Calculations on monoclinic NpNa2Se3 (#12) with r²SCAN+rVV10 shifted to the HSE06 gap yield a refractive index at long wavelengths of 2.37, an electronic permittivity of 5.60, a refractive index at 589 nm of 2.59, a birefringence at long wavelengths of 0.160, a birefringence at 589 nm of 0.269 and an onset of direct absorption at 1 per μm of 2.38 eV.

With r²SCAN shifted to the HSE06 gap, we obtain for monoclinic CdCaNa2F6 (#14) a refractive index at long wavelengths of 1.43, an electronic permittivity of 2.03, a refractive index at 589 nm of 1.43, a birefringence at long wavelengths of 0.005, a birefringence at 589 nm of 0.005 and a Abbe number of 84.

With r²SCAN+rVV10 shifted to the HSE06 gap, we obtain for monoclinic Cs2GeOSeS (#12) a refractive index at long wavelengths of 1.89, an electronic permittivity of 3.58, a refractive index at 589 nm of 1.95, a birefringence at long wavelengths of 0.221, a birefringence at 589 nm of 0.263 and a Abbe number of 22.

With r²SCAN shifted to the HSE06 gap, we obtain for rhombohedral RaFr2P2O6 (#166) a refractive index at long wavelengths of 1.72, an electronic permittivity of 2.97, a refractive index at 589 nm of 1.74, a birefringence at long wavelengths of 0.003, a birefringence at 589 nm of 0.002 and a Abbe number of 54.